| Formula | Case | Functional | Remark | Highest occupied level of the slab's upper half (relative to vacuum) [eV] | Lowest unoccupied level of the slab's upper half (relative to vacuum) [eV] |
|---|---|---|---|---|---|
| initially bare GaN(10-10), after adsorbing 12.2 F per nm² | 0.99 nm² cell | HSE06//r²SCAN+rVV10 | a rebuilt layer, which a real surface needn't reach | -7.06 | -4.12 |
| rearranged bare (010)-oriented beta-Ga2O3 surface after adsorbing 14.6 × 10¹⁴ H atoms/cm² | surface area of 1.37 nm² per cell | HSE06//r²SCAN+rVV10 | a rebuilt layer, which a real surface needn't reach | -7.27 | -1.52 |
| F-substituted α-MoO3(010) (initially bare, 0.8 O replaced per nm², 2 F per replaced O) | surface area of 1.29 nm² per cell | HSE06//r²SCAN+rVV10 | the slab may be too thin | -9.76 | -6.26 |
| Si(110) with a full layer of H, one on each top Si atom | surface area of 1.25 nm² per cell | HSE06//r²SCAN+rVV10 | - | -5.05 | -3.40 |
| amorphous HfO2 with F (rearranged, 5.0 O replaced per nm², 2 F added per O removed) | surface area of 1.20 nm² per cell | HSE06//r²SCAN+rVV10 | a rebuilt layer, which a real surface needn't reach; one patch of a glass that a learned potential made | -9.23 | -3.88 |
| Si0.5Ge0.5(100)-(2×1), with one H on each dimer atom, after adsorbing 0.8 HF per nm² | surface area of 1.23 nm² per cell | r²SCAN+rVV10 | a rebuilt layer, which a real surface needn't reach; one random arrangement of the alloy; this method missed its lab check on level shifts | -5.12 | -3.62 |
| hydroxylated α-Al2O3(0001), with 15.3 bridging OH per nm², after replacing 5.1 OH per nm² by Br | 1.37 nm² cell | r²SCAN+rVV10 | a rebuilt layer, which a real surface needn't reach | -7.46 | -2.63 |
| clean (101) surface of anatase TiO2 with 1.7 O nm⁻² exchanged for Br at a ratio of 2 Br per O | surface area of 1.16 nm² per cell | r²SCAN+rVV10 | - | -7.49 | -5.71 |
| pristine AlN(10-10) after adsorption of 4.3 HBr/nm² | surface area of 0.93 nm² per cell | r²SCAN+rVV10 | - | -7.28 | -3.09 |
| initially unpassivated, dimerized germanium (100) in the buckled p(2×2) structure, after adsorbing 3.1 nitrogen atoms per nm² | surface area of 1.28 nm² per cell | r²SCAN+rVV10 | a rebuilt layer, which a real surface needn't reach; this method missed its lab check on level shifts | -4.89 | -4.30 |
| Cl-substituted β-Si3N4(0001) (rearranged, initially clean, 4.0 N replaced per nm², 3 Cl per replaced N) | surface area of 1.50 nm² per cell | r²SCAN+rVV10 | a rebuilt layer, which a real surface needn't reach | -7.39 | -3.45 |
| reconstructed, F-bearing fluorinated wurtzite ZnO(10-10) after substitution of F for O (3.0 O sites per nm², 2 F per site) | surface area of 1.34 nm² per cell | HSE06//r²SCAN+rVV10 | a rebuilt layer, which a real surface needn't reach | -8.75 | -5.42 |
| initially clean bixbyite In2O3(111) with 6.8 O atoms per nm² each replaced by 2 F | surface area of 1.78 nm² per cell | r²SCAN+rVV10 | a rebuilt layer, which a real surface needn't reach | -7.88 | -5.83 |
| initially bare monoclinic ZrO2(-111), after replacing 6.8 O per nm² by S | 1.33 nm² cell | HSE06//r²SCAN+rVV10 | - | -7.33 | -4.21 |
| initially bare InP(110), after adsorbing 10.9 Cl per nm² | 1.47 nm² cell | HSE06//r²SCAN+rVV10 | a rebuilt layer, which a real surface needn't reach; r2SCAN+rVV10 missed its lab check on level shifts | -6.62 | -4.43 |
| initially clean amorphous InGaZnO4 with 7.7 O atoms per nm² each replaced by 2 Cl | surface area of 1.16 nm² per cell | HSE06//r²SCAN+rVV10 | a rebuilt layer, which a real surface needn't reach; one patch of a glass that a learned potential made | -9.21 | -4.91 |